{"formula": "vanadium aluminium carbide MAX phase", "case": "averaged over orientations, single crystal with fully diffuse surfaces", "xc": "r2SCAN + a Boltzmann size-effect model", "remark": "not checked against measurements; its bulk resistivity comes from a calculation that missed its lab check", "295 K resistivity of a square nanowire, 5 nm × 5 nm cross-section [μΩ·cm]": 66.1, "295 K resistivity of a square nanowire, 10 nm × 10 nm cross-section [μΩ·cm]": 47.4, "295 K resistivity of a square nanowire, 20 nm × 20 nm cross-section [μΩ·cm]": 38.0, "295 K resistivity of a square nanowire, 50 nm × 50 nm cross-section [μΩ·cm]": 32.6}
{"formula": "atomic H adsorbed on Ru(0001) precovered with 2.5 (Cp) per nm²", "case": "1.59 nm² cell", "xc": "optB88-vdW//rev-vdW-DF2", "remark": "the same calculation in rev-vdW-DF2 missed its lab check on clean surfaces", "reaction energy of formation from gaseous H2 [eV]": -0.67}